First-principles data

[r2SCAN] Cd₃Zn₂Se₄Te [R3m, rhombohedral]: bulk modulus K = 52 GPa
[BEEF-vdW] vacancy-ordered double perovskite Rb₂PdBr₆: bulk modulus K = 11 GPa
[MACE-MPA-0 (machine-learned potential)] HfAgZn₂ [Fm3̄m, cubic]: bulk modulus K = 105 GPa
[PET-OMat-S (machine-learned potential)] Mn₂SiGe [P2₁, monoclinic]: bulk modulus K = 110 GPa
[MACE-MPA-0 (machine-learned potential)] Sc₄SiGeS₂ [P2/m, monoclinic]: bulk modulus K = 72 GPa
[r2SCAN] TiVO4 [Pmc21]: bulk modulus K = 91 GPa
[MACE-MPA-0 (machine-learned potential)] LaLuH₂O₂S₂ [Pm, monoclinic]: bulk modulus K = 64 GPa
[PBEsol] MgSnF₆ [R3̄, rhombohedral]: bulk modulus K = 18 GPa